| Formula | Symmetry | System | Theory | Result |
|---|---|---|---|---|
| hexagonal W2Cr5N7 | P-6m2 | - | PET-OMat-S (machine-learned potential) | lowest optical-branch frequency at the BZ center (negative for an imaginary mode) 48.38 cm^-1 |
| rhombohedral ordered Zr0.5Ti0.5N | R-3m | biaxial ε∥ = -3.6%, (0001) plane | r2SCAN meta-GGA | average DOS within approximately ±0.2 eV of the Fermi level 0.354 states/eV per atom |